DFT results

According to r2SCAN, Pt at the Ir position (Pt(Ir)) in D019 MoIr3 (sublattice concentration 1/18) has a substitution energy of 0.38 eV.